| Compound | Case | Theory | Remark | Result |
|---|---|---|---|---|
| the product complex of the gas-phase abstraction RuOF4 + H → RuOF3 + HF | doublet | ωB97X-D3(BJ) | - | distance between the Ru and F atoms whose bond is broken in the reaction 2.31 Å; Mayer bond order of the Ru–F bond broken in the reaction 0.22; H-F internuclear distance for the bond formed in going from reactants to products 0.94 Å; Mayer bond index of the H-F bond that the reaction creates 0.91 |
| gaseous RuFCl⁻ | quartet, anion of: chlorofluororuthenium | ωB97X-D3(BJ) | - | Ru–F separation 1.967 Å; Ru–Cl separation 2.300 Å; Cl–Ru–F interatomic angle 180 ° |
| gaseous RuFCl2⁺ | triplet, cation of: dichlorofluororuthenium | ωB97X-D3(BJ) | a ground state's spin is unsure | Ru–F separation 1.750 Å; center–ligand internuclear distance R(Ru–Cl) 2.084 Å; θ_Cl-Ru-Cl 110 °; Cl–Ru–F interatomic angle 125 ° |
| entrance complex for the RuF4 + SiCl3F abstraction channel of the gas-phase RuF5 + SiCl3 reaction | quintet | ωB97X-D3(BJ) | - | distance between the Ru and F atoms whose bond is broken in the reaction 1.87 Å; Mayer bond order of the Ru–F bond broken in the reaction 0.73; Si-F internuclear distance for the bond formed in going from reactants to products 2.59 Å; Mayer bond index of the Si-F bond that the reaction creates 0.09 |